Crystal	Symmetry	System	Theory	Remark	Result
CoCu2Al4	#166	-	AM05	-	DOS near EF (about ±0.4 eV) 0.488 states/eV per atom; DOS spin polarization near EF -13.17 %; highest spin moment of any atom 0.575 μB
MgRhCuSn	F-43m	In substituting for Sn, 25% In	rev-vdW-DF2	doubtful	DOS near EF (about ±0.4 eV) 0.452 states/eV per atom
CaYS2	#12	-	WC	-	DOS near EF (about ±0.4 eV) 0.350 states/eV per atom
TaNbSn4	#140	As substitutional on Sn (AsSn), 1 in 16	PBEsol+SOC	-	DOS near EF (about ±0.4 eV) 0.570 states/eV per atom
MgPd5Te	#123	I substitutional on Te (ITe), 1 in 4	SOGGA	-	DOS near EF (about ±0.4 eV) 0.351 states/eV per atom
Au4InSn5	#12	Li substitutional on Au (LiAu) (next to 2 In and 4 Sn), 1 in 20	r²SCAN	-	DOS near EF (about ±0.4 eV) 0.365 states/eV per atom
AuSn2	#15	Al substitutional on Sn (AlSn), 1 in 16	BLYP	-	DOS near EF (about ±0.4 eV) 0.436 states/eV per atom
Cu2Al3	#164	-	r²SCAN	-	DOS near EF (about ±0.4 eV) 0.226 states/eV per atom
Sr2Zn7Al	P-4m2	neutral Al interstitial, 30-atom cell	LDA	-	DOS near EF (about ±0.4 eV) 0.434 states/eV per atom
HfMoGe	#157	W substitutional on Hf (WHf), 1 in 9	r2SCAN+SOC	-	DOS near EF (about ±0.4 eV) 0.752 states/eV per atom
PtAgCu2	#166	-	r2SCAN+rVV10	-	DOS near EF (about ±0.4 eV) 0.346 states/eV per atom
Ba2AgAuO4	P4/mmm	-	PBEsol	-	DOS near EF (about ±0.4 eV) 0.617 states/eV per atom